Computed values

water attack facilitated by H2SO4(aq) on the SiN_x model cluster SiF3-NHSiH3 with rupture of the Si–N bond, 3 further explicit waters, etchant at 1 mol/L, its parts already together, associative path
functional: LC-ωPBE-D3(BJ)/SMD//B3LYP-D4
remark: this method missed its lab check; in ωB97M-V/SMD it lies below a neighboring minimum, so is no barrier from that side
ΔG(TS4) vs. separated reactants (2 H transfers, 25 °C): -22.1 kJ mol⁻¹